TASK predicts that Re2MoSe2Te4 (P3m1) has a magnetization M of 0.20 μB/atom.
r2SCAN+rVV10 predicts that Mn3AlB4 (Pmmm) ((001) biaxial strain, ε = -2%) has a magnetization M of 0.77 μB/atom.
GAM gives Ag6In2SnSb (P-6m2) a N(E) within ~0.2 eV of E_F of 0.387 states/eV per atom.
PBEsol gives Ta3Ru3AgAl (Pmm2) (remark: without LO-TO splitting) an ω_max(Γ) of 345 cm⁻¹.